According to optB86b-vdW on r2SCAN geometries, Zn replacing N in NTa₂ [P3̄1m] (the lowest of the inequivalent sites) (remark: not checked against measurements) has a defect formation energy of dissolved Zn, chemical potentials set by bulk Zn and N₂ of 6.83 eV.
At the DFT-r2SCAN level, diffusion of the Ti vacancy along the (113) twin boundary in C54 TiSi2 (with a the shortest axis and c the longest) (remark: not checked against measurements) shows a segregation energy relative to the same defect in bulk TiSi₂ (negative = favourable) of -1.60 eV.
At the DFT-r2SCAN level, a Zn atom (bonded to 3 O and 1 H; to 4 O without the defect; 1.80 Å from the defect) at an O vacancy holding one H (charge -1; as H on metal; the missing O was bonded to 2 In and 1 Ga; nearest metals In at 1.9 Å, Ga at 1.9 Å, In at 2.4 Å, Zn at 2.6 Å and Zn at 3.3 Å) in amorphous In-Ga-Zn oxide (In:Ga:Zn = 2:1:3) (remark: not checked against measurements; a learned potential made the glass; it may ionize in a larger cell; metals trap two of the electrons, and in HSE06 such forms are almost never as stable as charge +1; without the cell's charged background, about 0.2 eV higher per unit of positive charge; with the core hole its sign may differ) shows an initial-state Zn 1s core-level binding energy shift relative to the Zn average in the defect-free film of 0.39 eV and a Zn 1s binding energy shift in the initial-state approximation, relative to the same atom without the defect of 0.11 eV.
At the DFT-r2SCAN level, an O atom (bonded to 4 In; 2.84 Å from the defect) at interstitial H (charge -1; as a hydroxyl; nearest metals In at 2.5 Å, In at 2.6 Å, In at 2.7 Å, In at 2.8 Å and In at 2.9 Å) in In₂O₃ with an amorphous structure (remark: such values missed their lab check; a learned potential made the glass; it may ionize in a larger cell; metals trap two of the electrons, and in HSE06 such forms are almost never as stable as charge +1; includes a lasting rearrangement of the glass) shows a C_Q(¹⁷O) of -2.98 MHz and an electric field gradient asymmetry parameter of 0.83.
According to LAK on r2SCAN geometries, a Ga atom (bonded to 4 O; 3.56 Å from the defect) at an O vacancy with one H 2.4 Å away (charge -1; as H on metal; the missing O was bonded to 1 Ga and 2 Zn; the metals nearest to the vacant site are Zn at 1.5 Å, Ga at 1.6 Å, Zn at 1.6 Å, Zn at 3.5 Å and Ga at 3.6 Å) in amorphous InGaZnO₄ with a low mass density of 5.24 g cm⁻³ (remark: such values missed their lab check; a learned potential made the glass; metals trap two of the electrons, and in HSE06 such forms are almost never as stable as charge +1) has a ⁷¹Ga C_Q of 20.0 MHz.
According to LAK on r2SCAN geometries, an In atom (bonded to 5 O and 1 H; to 6 O without the defect; 2.36 Å from the defect) (the higher in coupling of 2 such) at an O vacancy holding two H (charge +2; as one H on metal and a hydroxyl; the missing O was bonded to 2 In and 2 Ga; nearest metals Ga at 1.8 Å, In at 2.4 Å, Ga at 2.4 Å, In at 2.4 Å and Ga at 3.4 Å) in In-Ga-O in the amorphous phase (In:Ga at. ratio 3:1) (remark: such values missed their lab check, which had only other elements; a learned potential made the glass) has a QCC C_Q for In-115 of -241 MHz.
According to PBEsol on HSE06 geometries, C on O's site next to Ti on Ga's site in β-Ga2O3 [C2/m] (charge 0, spin 1/2, on the Ga site with 6 O at a mean 2.00 Å and the O site with 3 Ga at a mean 1.87 Å, about Cs symmetry, nucleus: Ga with 4 O at 1.83 to 1.87 Å, 3.32 Å from the atom with the most spin, mean of 2 alike) (remark: this charge is never the stable one; the isotropic part lacks core polarization) has a Fermi contact term for ⁶⁹Ga of -8.24 MHz and a ⁶⁹Ga anisotropic hyperfine parameter b (A∥ = a + 2b) of 0.39 MHz.
At the r2SCAN with half a core hole level, an O atom (neighbours Ga at 1.89 Å (which has 4 O), Ga at 1.92 Å (4 O), Ga at 1.94 Å (4 O)) in In-Ga-O in the amorphous phase (In:Ga at. ratio 1:5) (defect-free, quenched sample 4, 1 eV broadening, energy scale calibrated to ZnO's measured peak) (remark: such values missed their lab check; a learned potential made the glass) shows an E_onset (O K-edge, σ = 0.25 Mb) of 533.25 eV, an intensity-weighted mean energy of the O K-edge absorption (528–548 eV) of 539.17 eV, a photon energy of the 1st of 2 absorption maxima at the oxygen K edge of 536.1 eV and an absorption peak position E_peak at the O K edge (peak 2 of 2) of 539.0 eV.
At the DFT-HSE06 level, Cr replacing C in 4H-CSi (4H polytype, quasi-cubic (k) C site, neutral, 2 unpaired electrons, Cr relaxed off the site, like an interstitial beside a vacancy) (remark: from a small supercell, whose images affect the defect strongly) shows an on-site spring constant k_min of chromium in the most compliant direction of 12.6 eV/Å², an on-site IFC of Cr (intermediate axis) of 27.0 eV/Å² and an on-site force constant of Cr along the stiffest direction of 28.1 eV/Å².
According to RPBE//rev-vdW-DF2, Si₂H₆* + Cl* → SiH₃SiH₂* + HCl* over Ir(111) at an Cl precoverage of 7.8 per nm² (1.03 nm² cell) (remark: a bond is so stretched that an adsorbate may be little more than its pieces; the layer rearranges into a higher form than its reference, and a lower one may exist; the search may have missed a lower arrangement of the layer; no saddle was found on the path) has a maximum energy along the proposed path relative to the separately adsorbed products of 1.45 eV.
At the DD-r2SCAN level, interstitial Cu paired with B replacing Si in α-quartz O₂Si [P3₂21] (net spin 1 μB at charge -1 and 0 μB at charge -2, in a metastable form at charge -2) (remark: one charge is never the lowest (negative U); such values missed their lab check) shows an emission linewidth at 0 K for hole capture by the -2 charge state of 0.68 eV.
At the r2SCAN+rVV10 level, a surface Hf atom (bonded to 4 O and 2 H; 0.8 Å below the adsorbate-free surface's top heavy atom) beside reacted SiHMe3 (split into C3H9Si (on Hf and O) and H (on Hf)) on pristine (001) facet of m-HfO₂ (coverage 0.95 per nm²) (remark: the surface is metastable, as it has a lower form; other products may be lower) shows a minimum Hf–O bond length of 1.91 angstrom, a Hf-O bond length (max) of 2.11 angstrom, a minimum Hf–H bond length of 1.98 angstrom and a Hf-H bond length (max) of 2.35 angstrom.
At the DFT-r2SCAN level, a freestanding 1.74 nm thick membrane with (110) surface orientation, made of CTa [Fm3̄m] (11 atomic layers, 300 K, current along [001]) (remark: not checked against measurements) shows a conductance per unit width in the ballistic limit of 17.7 G₀/nm, a G_ballistic/A of 0.788 ×10¹⁵ S/m², a bulk-normalized ballistic conductance per area of 0.837 and a σ/σ_bulk (same constant τ) of 0.650.
According to HSE06 ΔSCF on r2SCAN geometries, a hydroxyl's O at interstitial H (charge -1; with two electrons trapped on metals) in amorphous phase of In-Ga-Zn-O with 4:1:1 cation stoichiometry (remark: a learned potential made the glass; some sites may ionize in a larger cell; some sites aren't minima in HSE06; most sites include a lasting rearrangement of the glass; most sites are probably less stable than at charge +1) has a 1-sigma scatter of the oxygen 1s core-electron binding energy shift (ΔCEBE) across 30 sites of 0.56 eV.
According to ωB97M-V//r2SCAN+rVV10, the reaction WF6 → WF5* + F* (dissociative adsorption) on clean GaN(101̄0) (0.99 nm² cell) (remark: r2SCAN+rVV10 missed its lab check on barriers; a higher saddle may lie on the way; the saddle covers only a later part of the step) has an activation barrier from the adsorbed state of 0.18 eV and an apparent barrier referenced to separated reactants of -2.46 eV.
According to RPBE, Ru [Fm3̄m] (under a constant hydrostatic pressure of 4 GPa, in tension along [100], other stresses relaxed, stress and strain counted from the hydrostatic state) has a true stress at 1% tensile strain of 3.15 GPa, a true stress at 2.5% tensile strain of 7.73 GPa and a true stress at 5% tensile strain of 15.6 GPa.
At the r2SCAN+rVV10 level, the reaction Al* + 3 F* + NH3(g) → Al vacancy + AlF2(NH2)(g) + HF(g) at a top Al atom (originally bonded to 3 F and 3 O) on F-terminated α-Al₂O₃(0001) (10.2 F/nm²) (in a rebuilt form of the surface, 1.37 nm² cell) (remark: this method missed its lab check on which materials etch; the surface has many rebuilt forms, and lower ones may exist) shows an energy of the overall reaction per atom removed of 5.66 eV.
At the LAK on r2SCAN geometries level, c-Ge (Fd-3m) at a substitutional Se doping level of 6.8×10²⁰ cm⁻³ (atomic fraction 1.56%) (periodic array of neutral dopants, at the undoped r2SCAN lattice, no spin-orbit coupling, conduction band edge taken at L) (remark: not checked against measurements; its carriers are neither clearly free nor bound) shows an Ec(Γ) − E_CBM in the undoped host of 0.032 eV, a doping-induced change in the conduction valley offset EΓ − Ec of -0.034 eV and an energy of the conduction-band valley 0.81 of the way from the zone centre to X in the undoped crystal, measured from the conduction-band edge of 0.301 eV.
At the r2SCAN ΔSCF on HSE06 geometries level, an O atom (bonded to 1 Zn at 1.98 Å and 3 In at 2.14 to 2.36 Å; 4.6 Å from the defect's centre; 2.5 Å into the amorphous In3GaZn2O8 from the interface) at an O vacancy (charge +2; 5.2 Å into the amorphous In3GaZn2O8 from the interface) in a stack of amorphous Al2O3 on amorphous In3GaZn2O8 (remark: atoms' shifts narrowly missed their lab check; one small model of the interface; includes a wider rearrangement of the stack) shows a ΔEB(O 1s) relative to the same atom in the defect-free system of 0.61 eV.
According to DFT-HSE06, N replacing O paired with Ga replacing Hf in HfO₄Zr [Pc] (polar orthorhombic phase, Hf and Zr in alternate (001) planes, charge +3, spin 1/2, on the O site with 1 Hf and 2 Zr at a mean 2.11 Å, about C1 symmetry, nucleus: Zr with 7 O at 2.03 to 2.36 Å, 3.31 Å from the atom with the most spin) has a ⁹¹Zr nuclear quadrupole coupling constant (NQCC) of -51.0 MHz, an asymmetry parameter η of 0.21, an integrated spin magnetization in the atom's Voronoi volume of 0.010 electrons, a Ns↑ − Ns↓ in the atom's PAW sphere of 0.002 electrons, a p-orbital spin population in the atom's PAW sphere of 0.001 electrons and a d-orbital spin population in the atom's PAW sphere of 0.006 electrons.
According to PBEsol on HSE06 geometries, Cd replacing Ga paired with Cd replacing Ga in cubic GaP (charge -1, spin 1/2, about C2v symmetry, nucleus: P with 4 Ga at 2.35 to 2.36 Å, 6.61 Å from the atom with the most spin, mean of 4 alike) (remark: the isotropic part lacks core polarization; in a test radical the isotropic part was over 25% off the all-electron value) has an isotropic ³¹P hyperfine coupling constant of 7.22 MHz and a b(³¹P) (A∥ = a + 2b) of 6.19 MHz.
At the PBE0-D3(BJ)/SMD//B3LYP-D4 level, the aqueous cleavage of the Si-H bond of SiF3-H by water (helped by NH3) (3 further explicit waters, etchant at 1 mol/L, associative path) (remark: this method missed its lab check) shows an activation free energy at 25 °C (largest rise from the reactants or any earlier minimum) of 86.0 kJ/mol and a log₁₀(k_TST/s⁻¹) per bond (25 °C, [etchant] = 1 M) of -2.3.
At the r2SCAN-D4/SMD//B3LYP-D4 level, the aqueous cleavage of the Si-Ge bond of Si(OH)-Ge at a corner of a ten-atom cage cut from silicon and capped with H, as on a (111) face, with Si elsewhere (a cluster model of SiGe) by F⁻ (3 further explicit waters, etchant at 1 mol/L, associative path) (remark: this method missed its lab check) shows a Gibbs energy change ΔG for forming the prereaction complex from the separated reactants at 25 °C of 14.0 kJ/mol, a free energy of the Si–F bond-forming transition state TS1 relative to the isolated reactants at 25 °C of 38.2 kJ/mol, a Gibbs free energy of the first intermediate (adduct) relative to the separated reactants at 25 °C of 22.0 kJ/mol, a relative Gibbs energy ΔG of INT2 (bond cleaved, incoming group bound to the central atom, 25 °C, separated reactants as zero) of 22.1 kJ/mol, a relative Gibbs energy of the third transition state (hydrogen transfer, 25 °C, separated reactants = 0) of 41.0 kJ/mol and a Gibbs energy ΔG of the post-reactive complex relative to the reactants at infinite separation (25 °C) of -24.2 kJ/mol.
According to ωB97X-D3(BJ), the transition state of the gas-phase oxidative addition Rh(CH2CHCH2)(CO)2 + HF → RhH(CH2CHCH2)F(CO)2 (singlet path) has a r_F–H (breaking bond) of 1.50 angstrom, a breaking-bond F-H MBO of 0.23, an interatomic distance R(Rh-F) of the incipient bond of 2.17 angstrom, a Mayer bond index for the forming Rh-F bond of 0.44, an interatomic distance R(Rh-H) of the incipient bond of 1.56 angstrom and a Mayer bond index for the forming Rh-H bond of 0.67.